Calculated properties

formula & symmetry & system & observed & method & calculated bandgap energy [eV] \\
\hline
orthorhombic Cs$_3$H$_2$F & #65 & - & - & HSE06 & 3.43 \\
tetragonal Ga$_5$N$_4$P & #119 & under biaxial strain of +1% in the (001) plane & - & SG4 & 0.00 \\
cubic BaTiO3 & Pm-3m & - & band gap = 3.41 eV (thermal gap from high-temperature equilibrium conductivity (above 600 C), conductivity minimum vs PO2) & HSE06 & 3.26 \\
monoclinic CdGeI$_4$ & #12 & - & - & GW (G₀W₀@HSE06) & 3.24 \\